Calculated properties

crystal, space group, case, method, largest Cu–ligand distance in the first coordination shell [angstrom], relative change in the (001) interplanar spacing [%]
AgCu3As4S4, No. 6, under biaxial strain of -2% in the (001) plane, PBEsol, 2.379, 1.731